transition-state theory on r2SCAN+rVV10 (no better than guessing on published processes) predicts that the initial uptake of tris(tert-butoxy)(hydroxy)silane with no inhibitor on pristine W(110) compared to a-SiO₂ with a surface OH density of 4.1 per nm² (p_precursor = 10 Pa) (remark: this method missed its lab check on sticking probabilities; first steps on ideal surfaces, not a film's selectivity; one patch of a glass that a learned potential made; the limits are for a further step that takes 1 s or no time; the slab has a lower form; this approach missed its lab check on selectivity) has a minimum log10 ratio of the uptake rate on W(110) to that on SiO₂ at 150 °C of 0.0, a minimum log10 ratio of the uptake rate on W(110) to that on SiO₂ at 250 °C of 4.7, a minimum log10 ratio of the uptake rate on W(110) to that on SiO₂ at 350 °C of 5.1, an upper bound for the uptake rate on W(110) relative to that on SiO₂, as log10, at 150 °C of 4.1, an upper bound for the uptake rate on W(110) relative to that on SiO₂, as log10, at 250 °C of 6.1 and an upper bound for the uptake rate on W(110) relative to that on SiO₂, as log10, at 350 °C of 6.9.